Computed values

With HISS + transition-state theory with r2SCAN prefactors, we obtain for low-density amorphous InGaZnO₄ (5.53 g/cm³) with an O vacancy (model 4 (168 atoms/cell)) (remark: a learned potential made the glass; not checked against measurements; corrected for the glass's own relaxation) a log10 D (cm²/s) at 100 °C, q = +2 of -18.7.